Calculated properties

## ordered Cd₀.₅Zn₀.₅S₀.₇₅Te₀.₂₅ (#6)
PBEsol results
E_form: -0.61 eV per atom

## Sn₂SO₃ (#166)
MACE-MPA-0 (machine-learned potential) results
E_form: -1.28 eV per atom

## Nb₂SiN (#38)
optB88-vdW results
remark: doubtful: it includes the strain energy of another functional's geometry
E_form: -0.52 eV per atom

## Cd8SeSTe6 (Cm)
r²SCAN+D4 results
remark: doubtful: it includes the strain energy of another functional's geometry
E_form: -0.59 eV per atom

## ordered InGa₀.₅Al₀.₅AsN (#6)
MACE-MPA-0 (machine-learned potential) results
E_form: -0.23 eV per atom

## Sn₃S₂ (#11), atomically thin sheet, 1 layer
vdW-DF-cx results
E_form: -0.22 eV per atom

## MnCoBi4 (P2/m)
SevenNet-l3i5 (machine-learned potential) results
remark: doubtful: it relaxed to a cell whose proportions differ from the given one's by over 8%
E_form: 0.12 eV per atom

## TaNbTe8 (P422)
PET-MAD-S 1.6 (machine-learned potential) results
E_form: -0.33 eV per atom

## Th2Ga (I4/mcm)
r²SCAN+D4 results
E_form: -0.42 eV per atom

## YScTa₂O₈ (#1)
PBEsol results
E_form: -3.29 eV per atom

## ScGeBiTe₄ (#160), atomically thin sheet, 1 layer
r²SCAN+rVV10 results
E_form: -0.54 eV per atom

## ordered Sn₀.₂₅Ge₀.₂₅Si₀.₅O₂ (#5)
PBEsol results
E_form: -2.12 eV per atom